Computed values

Calculations on the neutral O self-interstitial in HfNbTi₂O₈ (space group #21) (36-atom cell) with r2SCAN yield a largest shift of a host atom of 1.299 Å. Calculations on the PbTe (112̄0) surface (space group #194) (13.5 Å film) with r2SCAN yield a mean distance to the nearest neighbour of 3.107 Å, a distance between the film's outermost nuclei of 11.59 Å and a shortest distance between two atoms of 3.069 Å.